| Formula | System | Method | Remark | Result |
|---|---|---|---|---|
| N2 on pristine rutile-type TiO2(110) | undissociated, 0.87 molecules/nm² | r²SCAN+rVV10 | - | shortest bond from adsorbate N to surface Ti 2.46 Å; largest change in N-N bond length on adsorption -0.001 Å |
| SiH(NMe2)3 adsorbed on bare TiN(111), ending in Ti | undissociated, 1.08 molecules/nm² | vdW-DF2 | at best metastable, as a reacted form is lower in r2SCAN+rVV10 | shortest bond from adsorbate N to surface Ti 2.29 Å |